Computed values

| compound | case | functional | result |
|---|---|---|---|
| gaseous AlH(NH2)2⁺ | doublet, cation of: diamidohydridoaluminium | ωB97X-D3(BJ) | Hirshfeld charge on the Al atom 0.74 e; Hirshfeld charge on the lone H on the central Al -0.09 e; least positive Hirshfeld charge on one amido ligand -0.03 e; most positive Hirshfeld charge on one amido ligand 0.39 e; Hirshfeld spin population on the Al atom 0.02; Hirshfeld spin population on the lone H on the central Al 0.00 |
| gaseous (1,5-cyclooctadiene)dimethylplatinum (PtMe2(cod)) | C atom (bonded to H, 2 C and Pt; one of 4 alike), isolated molecular species | r2SCAN+rVV10 | bond length C-H 1.09 Å; shortest bond length C-C 1.39 Å; longest bond length C-C 1.51 Å; bond length C-Pt 2.23 Å |